Relaxed structures from a DFT study of interstitial O near the interface of amorphous HfO2 on amorphous InGaZnO4

They can include metastable forms and reference structures, such as a clean host or a free molecule. Learned potentials proposed many of the starting structures, and made any amorphous part.

A periodic cell (Ga20Hf40In20O161Zn20), relaxed in r2SCAN:
261
Lattice="11 0 0 0 11 0 0 0 26.3517" pbc="T T T"
O 7.926 1.036 0.061
O 6.096 8.398 0.11
In 1.754 9.305 0.262
O 5.217 0.091 0.498
O 4.403 5.731 0.476
Ga 0.892 4.34 0.731
O 3.47 8.268 0.716
In 9.57 2.167 0.895
O 10.415 5.61 0.938
Zn 5.27 2.03 1.021
O 0.223 7.975 1.137
Zn 7.001 7.478 1.592
O 7.65 9.78 1.554
O 7.21 5.412 1.675
In 1.907 1.046 1.929
In 4.873 9.574 1.852
In 9.721 9.575 1.865
O 0.768 10.301 1.866
O 0.77 2.845 2
O 1.867 5.368 2.002
Zn 7.301 0.608 2.07
O 3.685 2.155 2.215
Ga 9.009 5.515 2.264
In 3.647 6.616 2.26
O 8.803 7.458 2.319
O 6.655 2.428 2.377
Ga 0.654 6.762 2.478
O 9.288 0.857 2.644
O 9.243 3.665 2.655
O 5.395 7.75 2.795
Zn 2.965 3.774 2.908
Zn 6.2 4.222 2.888
O 3.22 10.441 2.86
O 1.979 7.827 3.153
O 5.866 10.872 3.406
O 4.522 4.886 3.474
Ga 1.615 9.622 3.589
Zn 4.245 0.937 3.732
O 10.472 5.936 3.671
In 0.119 3.853 3.802
Zn 8.153 2.47 3.864
O 10.35 9.311 3.936
O 1.233 0.647 4.102
O 7.676 6.008 4.53
In 9.139 7.624 4.521
In 10.197 0.401 4.593
O 2.008 4.012 4.596
In 5.813 7.217 4.771
O 3.693 6.846 4.941
Ga 6.851 10.404 4.856
O 6.772 3.295 5.036
O 7.313 8.678 5.008
O 8.171 0.712 5.231
O 10.191 2.658 5.202
O 3.738 1.752 5.396
O 2.062 9.459 5.447
In 3.662 4.829 5.552
Ga 7.267 4.834 5.889
In 2.015 0.662 6.096
Zn 5.422 2.197 6.062
Ga 3.001 8.031 6.118
O 5.97 0.117 6.33
O 5.644 5.629 6.323
O 9.922 7.552 6.476
O 10.96 10.773 6.492
O 4.753 8.507 6.71
Zn 0.397 8.829 6.767
Ga 10.614 3.087 6.948
Ga 7.715 1.012 7.09
O 0.063 4.8 7.425
O 8.332 4.925 7.394
O 1.824 7.454 7.391
Ga 4.863 10.179 7.475
O 0.982 1.961 7.61
O 3.274 4.514 7.568
Ga 9.753 6.132 7.582
O 6.436 2.285 7.703
Zn 5.546 6.996 7.722
O 3.13 10.768 7.716
O 9.168 2.2 7.763
Zn 1.734 5.635 8.073
O 8.437 10.621 8.062
In 10.382 0.418 8.424
O 7.182 7.301 8.679
O 0.583 9.568 8.826
In 7.771 3.499 8.918
O 5.723 10.455 9.052
Zn 1.973 2.322 9.188
Ga 4.179 4.567 9.248
O 4.474 6.481 9.235
O 10.235 6.717 9.319
In 7.527 9.226 9.26
Ga 2.356 10.051 9.264
Zn 5.45 1.431 9.452
O 3.886 2.723 9.585
O 6.063 4.509 10.002
O 3.608 8.953 10.021
O 2.371 5.429 10.091
Ga 10.869 8.377 10.06
O 2.107 0.519 10.292
O 7.146 1.98 10.258
O 10.093 0.949 10.385
In 6.284 6.633 10.539
Ga 3.117 7.178 10.52
O 9.009 4.004 10.561
O 9.241 9.064 10.594
Ga 9.595 5.732 10.757
O 1.266 2.818 10.954
O 1.358 7.929 11.059
O 6.439 8.782 11.074
Ga 4.896 9.88 11.12
O 4.991 0.716 11.311
In 8.322 0.688 11.337
Zn 0.617 0.61 11.583
In 3.326 1.887 11.608
Ga 1.649 4.478 11.613
O 8.144 6.472 11.596
Zn 6.72 3.335 11.686
O 10.959 5.282 11.903
O 4.497 6.78 11.851
O 3.387 3.958 12.213
In 9.862 3.266 12.421
In 8.562 8.47 12.546
O 0.2 9.927 12.536
O 7.916 2.198 12.845
O 4.241 9.479 12.823
Ga 4.4 5.285 12.87
O 7.886 10.493 12.931
Ga 1.023 8.325 12.951
O 6.134 4.55 13.107
O 10.656 1.522 13.163
O 2.477 1.035 13.3
O 1.986 6.691 13.396
O 10.349 7.508 13.41
Zn 5.542 8.36 13.548
O 0.983 3.899 13.612
Zn 7.676 5.801 13.606
O 9.246 4.657 13.945
O 7.207 7.622 13.851
Zn 10.268 10.674 13.978
Hf 0.195 5.746 14.142
Zn 3.234 10.397 14.154
Hf 7.31 0.901 14.505
Hf 1.261 2.103 14.496
O 4.231 5.519 14.705
O 1.849 8.888 14.69
O 5.54 2.141 14.776
Hf 3.002 7.194 15.22
Hf 5.553 4.101 15.294
O 8.875 10.819 15.298
O 4.743 8.236 15.365
O 0.565 0.332 15.51
O 8.205 2.279 15.715
O 6.041 10.799 15.697
O 1.647 5.761 15.75
O 2.692 2.486 15.851
O 10.792 2.8 15.922
O 7.147 5.122 15.891
O 10.215 5.845 15.966
Hf 9.08 4.151 16.052
O 3.269 10.777 16.066
Hf 4.576 1.272 16.476
Hf 9.834 1.088 16.552
Hf 1.365 9.771 16.724
Hf 5.929 9.01 16.817
O 7.648 8.042 16.864
O 4.895 3.515 17
O 2.444 7.873 17.107
O 10.843 8.227 17.062
Hf 0.645 6.401 17.402
Hf 1.915 3.074 17.636
O 10.515 10.569 17.764
O 0.385 4.34 17.905
O 8.652 4.631 17.907
Hf 7.024 6.126 17.948
O 5.258 7.321 17.87
O 5.918 1.309 18.004
Hf 9.138 8.749 18.128
O 3.487 1.902 18.314
O 9.358 1.943 18.306
O 2.279 10.149 18.408
O 2.554 5.78 18.547
O 7.996 10.365 18.476
O 5.143 9.794 18.565
O 1.009 1.772 18.734
Hf 3.624 8.341 19.017
Hf 5.254 3.024 19.071
O 2.797 4.423 19.094
O 6.107 4.854 19.052
O 8.236 7.164 19.189
Hf 9.973 3.708 19.298
O 10.662 6.163 19.341
Hf 9.839 0.362 19.644
Hf 6.416 0.177 19.739
Hf 2.659 0.654 19.77
O 1.705 7.809 19.761
O 10.075 9.076 19.945
O 6.94 2.307 20.082
O 4.645 1.189 20.427
Hf 1.451 5.772 20.367
O 8.714 4.649 20.574
O 3.159 9.807 20.642
O 0.68 0.124 20.72
O 9.88 2.103 20.729
O 4.318 7.383 20.653
O 0.462 4.051 20.792
O 8.228 0.082 20.873
Hf 9.302 6.573 20.94
O 4.821 3.78 20.988
Hf 0.836 9.077 21.098
O 2.407 2.094 21.326
O 6.062 9.874 21.48
Hf 7.308 3.544 21.608
O 0.196 7.008 21.765
O 7.997 7.819 21.844
Hf 0.508 2.216 21.855
Hf 4.614 5.719 21.855
O 2.511 5.85 22.059
O 6.577 5.357 22.189
Hf 4.255 9.22 22.305
Hf 4.196 2.269 22.362
Hf 7.99 9.753 22.372
O 2.155 8.644 22.648
O 10.145 9.518 22.604
O 4.071 0.188 22.875
O 6.182 2.361 22.927
O 9.031 5.729 22.915
O 8.634 2.999 23.114
O 5.097 7.389 23.156
O 4.125 4.256 23.302
O 0.702 0.788 23.474
O 0.42 3.345 23.535
Hf 1.53 6.948 23.505
Hf 7.32 6.754 23.587
O 8.592 0.164 23.978
O 7.33 8.774 24.114
O 3.303 2.072 24.337
Hf 9.729 4.363 24.271
Hf 10.457 10.413 24.385
Hf 7.411 1.946 24.523
O 6.169 0.285 24.593
O 0.108 5.989 24.643
O 3.998 9.258 24.569
O 2.973 6.337 24.734
Hf 4.168 0.224 24.927
O 5.923 5.822 24.884
O 0.643 8.605 24.909
Hf 1.245 2.046 25.029
Hf 4.042 4.334 25.274
O 8.476 6.359 25.328
Hf 4.604 7.402 25.371
O 8.304 3.552 25.565
O 5.606 3.082 25.781
Hf 7.31 10.014 25.81
O 10.832 0.807 25.933
O 10.779 3.354 25.93
Hf 10.166 7.251 25.893
O 9.337 9.263 25.916
O 2.301 3.661 26.062
O 2.413 0.365 26.154
Zn 6.943 4.808 26.209

A periodic cell (Ga20Hf40In20O161Zn20, charge +2), relaxed in r2SCAN:
261
Lattice="11 0 0 0 11 0 0 0 26.3517" pbc="T T T"
O 7.87 1.009 0.096
O 6.085 8.392 0.127
In 1.726 9.282 0.262
O 5.179 0.087 0.492
O 4.417 5.729 0.461
Ga 0.895 4.335 0.726
O 3.461 8.258 0.688
In 9.531 2.181 0.896
O 10.395 5.592 0.9
Zn 5.229 2.042 1.001
O 0.208 7.955 1.131
Zn 6.984 7.484 1.617
O 7.622 9.785 1.566
O 7.192 5.41 1.701
In 4.843 9.559 1.841
In 1.886 1.038 1.926
In 9.715 9.563 1.863
O 0.758 10.285 1.872
Zn 7.263 0.606 2.046
O 0.766 2.844 1.998
O 1.865 5.367 1.993
O 3.668 2.149 2.203
Ga 9.012 5.506 2.242
O 6.659 2.42 2.341
In 3.656 6.595 2.254
O 8.784 7.459 2.3
Ga 0.665 6.763 2.481
O 9.246 0.842 2.641
O 9.233 3.657 2.651
O 5.379 7.752 2.807
Zn 2.955 3.765 2.913
Zn 6.221 4.203 2.949
O 3.221 10.443 2.864
O 1.994 7.829 3.133
O 5.881 10.897 3.379
O 4.52 4.861 3.476
O 10.457 5.935 3.642
Ga 1.625 9.614 3.594
Zn 4.236 0.943 3.724
In 0.11 3.845 3.802
Zn 8.188 2.45 3.892
O 10.322 9.288 3.93
O 1.224 0.624 4.103
O 7.657 5.994 4.535
In 9.122 7.605 4.531
In 10.193 0.366 4.602
O 1.996 4.002 4.596
In 5.79 7.203 4.791
Ga 6.845 10.392 4.844
O 3.674 6.814 4.943
O 6.764 3.28 5.018
O 7.296 8.666 4.988
O 8.167 0.693 5.231
O 10.17 2.642 5.192
O 3.736 1.741 5.394
O 2.063 9.434 5.447
In 3.648 4.802 5.571
Ga 7.26 4.817 5.896
In 2.018 0.628 6.099
Zn 5.423 2.165 6.068
Ga 2.99 8 6.126
O 5.964 0.084 6.328
O 5.632 5.599 6.333
O 9.908 7.522 6.483
O 10.955 10.744 6.498
O 4.755 8.456 6.718
Zn 0.383 8.8 6.779
Ga 10.613 3.061 6.942
Ga 7.729 0.974 7.091
O 0.063 4.771 7.429
O 8.332 4.885 7.394
O 1.817 7.431 7.405
Ga 4.868 10.132 7.472
O 0.983 1.932 7.599
O 3.274 4.498 7.595
Ga 9.75 6.1 7.591
O 6.441 2.237 7.714
Zn 5.539 6.949 7.749
O 3.14 10.728 7.712
O 9.171 2.168 7.763
Zn 1.728 5.611 8.098
O 8.446 10.589 8.068
In 10.389 0.395 8.44
O 7.194 7.248 8.686
O 0.577 9.537 8.828
In 7.789 3.465 8.927
O 5.736 10.4 9.06
Zn 2.003 2.28 9.157
Ga 4.184 4.525 9.281
O 4.509 6.434 9.291
O 10.238 6.678 9.332
In 7.572 9.166 9.251
Ga 2.355 9.996 9.251
Zn 5.494 1.403 9.427
O 3.923 2.659 9.545
O 6.084 4.459 10.02
O 3.624 8.898 9.989
O 2.387 5.4 10.113
Ga 10.883 8.335 10.066
O 2.13 0.466 10.28
O 7.159 1.943 10.278
O 10.084 0.949 10.402
Ga 3.137 7.139 10.545
O 8.986 3.971 10.596
In 6.329 6.573 10.559
O 9.262 9.044 10.601
Ga 9.61 5.693 10.78
O 1.34 2.764 10.941
Ga 4.936 9.838 11.016
O 1.382 7.91 11.061
O 6.479 8.748 11.087
O 5.039 0.669 11.274
In 8.313 0.64 11.36
Zn 0.63 0.593 11.556
In 3.361 1.843 11.562
Ga 1.692 4.419 11.641
O 8.171 6.439 11.632
Zn 6.761 3.343 11.709
O 10.98 5.211 11.898
O 4.541 6.781 11.915
O 3.494 3.926 12.119
In 9.859 3.22 12.437
O 0.245 9.936 12.548
In 8.577 8.449 12.555
O 4.303 9.503 12.763
O 7.917 2.161 12.88
Ga 4.449 5.229 12.889
Ga 1.035 8.317 12.945
O 8.044 10.493 13.02
O 6.18 4.54 13.149
O 10.764 1.541 13.185
O 2.634 0.991 13.305
O 2 6.684 13.409
O 10.37 7.481 13.355
Zn 5.509 8.235 13.409
O 1.158 3.904 13.573
Zn 7.755 5.792 13.719
O 7.2 7.629 13.854
O 9.367 4.583 13.977
Zn 10.274 10.702 13.964
Hf 0.193 5.719 14.11
Zn 3.252 10.305 14.132
Hf 1.422 2.109 14.44
Hf 7.419 0.963 14.612
O 4.227 5.492 14.718
O 1.854 8.856 14.695
O 5.654 2.251 15.051
Hf 2.967 7.122 15.238
O 4.726 8.187 15.25
Hf 5.659 4.229 15.382
O 8.96 10.868 15.389
O 0.662 0.293 15.5
O 8.429 2.346 15.717
O 7.327 5.21 15.69
O 6.085 10.822 15.706
O 2.883 2.605 15.807
O 1.593 5.681 15.767
O 0.116 2.758 15.933
O 10.145 6.015 15.888
O 3.347 10.699 16.04
Hf 9.165 4.254 16.19
Hf 4.511 1.237 16.488
Hf 9.996 1.142 16.573
Hf 5.844 9.029 16.726
Hf 1.314 9.729 16.701
O 7.521 8.053 16.939
O 2.409 7.874 17.101
O 10.801 8.272 17.117
O 5.385 4.283 17.323
Hf 1.748 3.339 17.436
Hf 0.547 6.39 17.412
O 10.842 4.323 17.604
O 10.502 10.615 17.837
O 5.073 7.401 17.86
O 5.863 1.488 18.008
O 8.304 4.612 17.975
Hf 6.81 6.109 18.119
Hf 9.06 8.772 18.142
O 3.47 2.203 18.197
O 9.354 1.989 18.308
O 2.258 10.262 18.347
O 2.04 5.184 18.375
O 5.128 9.927 18.48
O 7.984 10.424 18.576
O 1.036 2.033 18.709
Hf 3.547 8.518 18.963
Hf 5.204 3.189 19.066
O 8.181 7.171 19.18
Hf 9.871 3.793 19.316
O 10.649 6.08 19.331
Hf 6.33 0.259 19.747
Hf 9.69 0.44 19.653
Hf 2.563 0.843 19.677
O 5.913 5.313 19.697
O 1.729 7.74 19.695
O 3.485 4.41 19.965
O 10.021 8.906 19.977
O 6.824 2.485 20.144
Hf 1.526 5.696 20.327
O 4.546 1.258 20.359
O 0.54 0.177 20.627
O 8.665 4.778 20.564
O 4.326 7.648 20.625
O 2.999 9.922 20.612
O 0.464 4.036 20.739
O 9.707 2.218 20.78
O 8.127 0.176 20.937
Hf 9.331 6.695 20.909
O 4.393 3.797 20.951
Hf 0.848 9.097 21.022
O 2.323 2.04 21.39
O 5.996 9.932 21.434
Hf 4.703 5.836 21.593
Hf 7.529 3.521 21.705
O 0.23 7.013 21.744
O 7.925 7.811 21.845
Hf 0.414 2.231 21.868
O 2.619 5.954 22.013
Hf 4.201 9.211 22.232
O 6.528 5.187 22.289
Hf 4.119 2.212 22.43
Hf 7.924 9.763 22.386
O 2.108 8.687 22.613
O 10.066 9.541 22.582
O 4.038 0.181 22.873
O 6.161 2.385 22.873
O 9.009 5.668 22.874
O 5.11 7.356 23.057
O 8.678 2.92 23.267
O 4.124 4.221 23.259
O 0.627 0.795 23.461
O 0.403 3.368 23.531
Hf 7.291 6.704 23.548
Hf 1.545 6.956 23.452
O 8.511 0.106 24.037
O 7.262 8.739 24.111
O 3.268 2.037 24.353
Hf 9.708 4.398 24.354
Hf 10.411 10.402 24.375
O 3.986 9.217 24.516
O 6.112 0.29 24.59
Hf 7.298 1.981 24.581
O 0.114 6.005 24.613
O 2.975 6.325 24.721
Hf 4.115 0.171 24.932
O 5.904 5.822 24.887
O 0.613 8.617 24.896
Hf 1.196 2.04 25.021
Hf 4.01 4.34 25.201
O 8.494 6.301 25.277
Hf 4.594 7.396 25.344
O 5.596 3.061 25.735
O 8.27 3.55 25.657
Hf 7.283 9.999 25.776
O 10.778 0.807 25.931
O 10.765 3.346 25.934
Hf 10.161 7.25 25.874
O 9.299 9.235 25.928
O 2.28 3.662 26.026
O 2.37 0.338 26.147
Zn 6.889 4.817 26.241

A periodic cell (Ga20Hf40In20O161Zn20, charge +2), relaxed in r2SCAN:
261
Lattice="11 0 0 0 11 0 0 0 26.3517" pbc="T T T"
O 7.889 1.056 0.048
O 6.089 8.379 0.099
In 1.739 9.302 0.314
O 4.384 5.669 0.404
O 5.185 0.073 0.486
Ga 0.887 4.361 0.712
O 3.468 8.247 0.69
In 9.526 2.188 0.916
O 10.368 5.588 0.872
Zn 5.24 2.057 0.994
O 0.223 7.958 1.148
O 7.625 9.798 1.537
Zn 6.988 7.481 1.607
O 7.184 5.419 1.697
In 4.865 9.563 1.871
In 9.691 9.577 1.892
O 0.735 10.306 1.871
In 1.876 1.05 1.951
O 0.772 2.861 1.975
O 1.853 5.381 1.982
Zn 7.276 0.613 2.091
O 3.667 2.15 2.189
Ga 9.002 5.513 2.232
In 3.667 6.567 2.219
O 6.645 2.434 2.324
O 8.8 7.464 2.285
Ga 0.678 6.781 2.511
O 9.235 3.663 2.647
O 9.27 0.857 2.655
O 5.374 7.733 2.791
O 3.204 10.447 2.834
Zn 2.96 3.765 2.904
Zn 6.221 4.203 2.952
O 2.016 7.843 3.132
O 5.85 10.868 3.41
O 4.514 4.874 3.462
O 10.463 5.934 3.64
Ga 1.624 9.62 3.606
Zn 4.233 0.946 3.721
In 0.109 3.848 3.798
Zn 8.178 2.448 3.877
O 10.338 9.29 3.942
O 1.231 0.625 4.111
O 7.668 5.989 4.526
In 9.126 7.601 4.527
In 10.198 0.375 4.618
O 1.998 4.001 4.582
In 5.79 7.189 4.777
Ga 6.84 10.382 4.857
O 6.769 3.279 5.006
O 3.675 6.81 4.955
O 7.297 8.655 4.979
O 8.17 0.683 5.234
O 10.185 2.64 5.195
O 3.74 1.744 5.394
O 2.075 9.436 5.454
In 3.652 4.796 5.562
Ga 7.271 4.809 5.888
In 2.03 0.627 6.111
Zn 5.43 2.163 6.07
Ga 3.001 8.001 6.135
O 5.973 0.084 6.339
O 5.643 5.591 6.322
O 9.921 7.52 6.479
O 10.968 10.743 6.509
O 4.767 8.454 6.716
Zn 0.392 8.8 6.783
Ga 10.626 3.056 6.946
Ga 7.735 0.971 7.095
O 0.079 4.768 7.419
O 8.345 4.883 7.385
O 1.828 7.434 7.416
Ga 4.881 10.126 7.479
O 0.994 1.927 7.613
O 3.28 4.48 7.583
Ga 9.765 6.094 7.581
O 6.462 2.249 7.698
Zn 5.552 6.943 7.737
O 3.15 10.718 7.718
O 9.19 2.16 7.767
Zn 1.744 5.604 8.087
O 8.456 10.588 8.078
In 10.396 0.393 8.452
O 7.199 7.241 8.692
O 0.592 9.536 8.842
In 7.793 3.461 8.917
O 5.748 10.388 9.058
Zn 2.011 2.262 9.174
In 7.564 9.165 9.25
Ga 4.194 4.509 9.264
O 4.51 6.419 9.267
O 10.26 6.668 9.325
Ga 2.379 9.978 9.256
Zn 5.494 1.37 9.433
O 3.926 2.649 9.554
O 6.09 4.449 10.02
O 3.642 8.884 10.009
O 2.4 5.37 10.11
Ga 10.897 8.322 10.064
O 2.148 0.446 10.29
O 7.169 1.943 10.267
O 10.077 0.923 10.427
Ga 3.152 7.118 10.539
O 9.045 3.952 10.552
In 6.326 6.566 10.554
O 9.273 9.02 10.605
Ga 9.644 5.675 10.767
O 1.321 2.724 10.966
O 1.388 7.88 11.071
O 6.501 8.747 11.1
Ga 4.928 9.816 11.101
O 5.075 0.644 11.324
In 8.279 0.612 11.344
Zn 0.636 0.557 11.551
In 3.392 1.802 11.562
Ga 1.707 4.384 11.624
O 8.183 6.389 11.62
Zn 6.712 3.294 11.691
O 0.006 5.188 11.905
O 4.543 6.718 11.889
O 3.487 3.878 12.145
In 9.851 3.188 12.388
In 8.556 8.406 12.531
O 0.284 9.926 12.586
O 4.242 9.378 12.788
O 7.896 2.136 12.883
Ga 4.444 5.197 12.885
Ga 1.044 8.291 12.948
O 8.1 10.477 13.034
O 6.171 4.489 13.146
O 10.723 1.515 13.2
O 2.618 0.954 13.297
O 10.382 7.446 13.35
O 2.019 6.664 13.438
Zn 5.514 8.197 13.479
O 1.183 3.882 13.6
Zn 7.781 5.749 13.656
O 7.215 7.579 13.846
Zn 10.188 10.662 13.926
O 9.41 4.547 13.968
Hf 0.224 5.69 14.101
Zn 3.259 10.276 14.125
Hf 1.38 2.056 14.386
Hf 7.407 0.956 14.606
O 4.249 5.472 14.728
O 1.839 8.819 14.747
O 5.632 2.226 15.069
Hf 2.982 7.105 15.255
O 4.721 8.16 15.345
Hf 5.701 4.212 15.354
O 8.925 10.849 15.409
O 0.632 0.285 15.527
O 7.385 5.151 15.61
O 8.412 2.334 15.715
O 6.066 10.816 15.731
O 2.847 2.48 15.799
O 1.637 5.658 15.835
O 0.085 2.756 15.937
O 10.188 5.997 15.899
O 3.328 10.661 16.049
Hf 9.176 4.247 16.166
Hf 4.518 1.188 16.494
Hf 9.966 1.122 16.57
Hf 1.327 9.73 16.686
Hf 5.843 9.016 16.769
O 7.529 8.052 16.955
O 10.766 8.285 17.108
O 2.384 7.82 17.161
O 5.484 4.291 17.325
Hf 1.7 3.182 17.364
Hf 0.539 6.457 17.398
O 10.993 4.359 17.676
O 8.357 4.68 17.948
O 10.436 10.605 17.862
O 5.861 1.526 18.026
O 5.115 7.425 17.979
O 3.457 2.27 18.231
Hf 6.753 6.104 18.222
Hf 9.032 8.793 18.162
O 9.347 2.044 18.293
O 2.241 10.262 18.357
O 2.095 5.044 18.502
O 5.094 9.993 18.495
O 1.004 1.883 18.617
O 7.943 10.447 18.595
O 3.433 5.314 19.011
Hf 3.548 8.555 19.012
Hf 5.222 3.195 19.056
O 8.111 7.203 19.233
Hf 9.867 3.853 19.313
O 10.64 6.144 19.33
Hf 9.691 0.506 19.644
Hf 2.546 0.852 19.687
O 1.719 7.779 19.746
Hf 6.35 0.282 19.761
O 5.848 5.207 19.778
O 9.992 8.887 20.002
O 6.812 2.544 20.162
O 3.479 4.465 20.218
O 4.551 1.449 20.407
O 8.644 4.823 20.536
Hf 1.421 5.833 20.514
O 0.536 0.208 20.627
O 3.044 9.995 20.615
O 0.465 4.08 20.737
O 4.318 7.696 20.677
O 9.726 2.272 20.766
O 8.141 0.218 20.934
Hf 9.28 6.736 20.925
Hf 0.785 9.166 21.065
O 2.318 2.09 21.377
O 5.987 10.005 21.442
Hf 7.542 3.584 21.736
Hf 4.689 5.881 21.661
O 0.197 7.016 21.793
Hf 0.411 2.292 21.899
O 7.91 7.853 21.867
O 2.59 6.103 22.089
O 6.511 5.227 22.299
Hf 4.188 9.226 22.265
Hf 4.15 2.15 22.417
Hf 7.922 9.806 22.401
O 2.08 8.772 22.613
O 10.109 9.562 22.571
O 6.173 2.405 22.849
O 4.009 0.192 22.903
O 8.973 5.672 22.867
O 4.118 4.201 22.966
O 5.107 7.398 23.072
O 8.704 2.94 23.266
O 0.637 0.842 23.457
O 0.415 3.425 23.54
Hf 7.287 6.739 23.584
Hf 1.52 7.066 23.551
O 8.534 0.132 24.002
O 7.268 8.784 24.108
O 3.317 2.116 24.353
Hf 9.683 4.445 24.384
Hf 10.415 10.437 24.396
O 3.977 9.23 24.533
O 6.115 0.317 24.58
Hf 7.319 2.002 24.589
O 0.092 6.052 24.629
O 2.979 6.312 24.682
O 5.876 5.808 24.843
O 0.639 8.646 24.924
Hf 4.125 0.184 24.972
Hf 1.197 2.067 25.031
Hf 3.986 4.337 25.063
O 8.481 6.352 25.273
Hf 4.597 7.39 25.378
O 8.23 3.613 25.633
O 5.558 3.084 25.698
Hf 7.282 10.03 25.802
O 10.793 0.817 25.92
O 10.747 3.344 25.931
Hf 10.141 7.282 25.914
O 9.311 9.266 25.908
O 2.266 3.732 25.962
O 2.374 0.378 26.141
Zn 6.787 4.8 26.27
